Crystal & Symmetry & Method & Minimum optical phonon frequency ω$_{min}$ at the Γ point (imaginary modes negative) [1/cm] \\
\hline
Na$_{3}$Ba$_{2}$CaP$_{2}$Bi & Amm2 & r²SCAN & 59.34 \\